Calculations on an In atom (bonded to 6 O; 3.83 Å from the defect) at an O vacancy holding one H (charge -1; as H on metal; the missing O was bonded to 1 In, 1 Ga and 2 Zn; nearest metals Zn at 1.7 Å, Zn at 1.8 Å, Ga at 1.8 Å, In at 2.6 Å and Zn at 3.3 Å) in a-InGaZnO4 cooled at a rate of 270 × 10¹² K/s with LAK on r2SCAN geometries (remark: such values missed their lab check, which had only other elements; a learned potential made the glass; it may ionize in a larger cell; metals trap two of the electrons, and in HSE06 such forms are almost never as stable as charge +1) yield a C_Q(¹¹⁵In) of -186 MHz. Calculations on a C atom (in C10H25HfN2O; bonded to 3 H and N; C-N 1.44 Å) of the adsorbed product of the step O-Hf(NEtMe)3* + tBuOH → O-Hf(NEtMe)2(OtBu)* + HNEtMe (earlier: Hf(NEtMe)4 binds at O-H and loses NEtMe as HNEtMe) on α-cristobalite SiO2(101) surface with 4.9 single silanol groups per nm² (surface concentration Γ = 0.61 nm⁻²) with PBEsol ΔSCF on r2SCAN+rVV10 geometries (remark: its lab check passed, but had no case like this; the product may have lower forms) yield a binding energy Eb of the carbon 1s level with respect to the vacuum level of the surface without adsorbates (calibrated to one measured line) of 290.58 eV. With r2SCAN+rVV10, we obtain for a free-standing (001) slab of monoclinic (P21/c) HfO2 with 6 cation layers (added O coverage of 2 per 26 Å² on each face, bound as peroxide) (remark: not checked against measurements) a layer-resolved ECoN averaged over both slab faces, cation layer 1 from the surface of 6.6, a layer-resolved ECoN averaged over both slab faces, cation layer 2 from the surface of 6.5 and a layer-resolved ECoN averaged over both slab faces, cation layer 3 from the surface of 6.6.